Compound & Space group & Functional & Result \\
\hline
Sm11Ni4In9 & No. 65 & r²SCAN, with independent particles & film's extinction coefficient k at 193 nm 2.03; film's refractive index n at 193 nm 1.02; thickness for an optical density of 3 at 193 nm 55 nm \\
Heusler Cu2ZrAl & No. 225 & r2SCAN & shear modulus 56 GPa; Young's modulus 148 GPa \\
Zr6CN5 & C2/m & r2SCAN & shear modulus 164 GPa; Young's modulus 405 GPa \\
Sc4GeN3 & No. 194 & r2SCAN & resistivity at 300 K of a square wire 8 nm wide in r2SCAN, with any correction for spin-orbit coupling 43.9 μΩ cm; Drude lifetime of the electrons at 300 K in r2SCAN, with any correction for spin-orbit coupling 13.2 fs; phonon-limited resistivity at 77 K by Ziman's formula in r2SCAN, with any correction for spin-orbit coupling 6.76 μΩ cm; plasma energy in r2SCAN, with any correction for spin-orbit coupling 3.37 eV; rise of the phonon-limited resistivity with temperature at 300 K 0.358 % per K; ratio of the highest to the lowest resistivity by direction in r2SCAN, with any correction for spin-orbit coupling 9.24 \\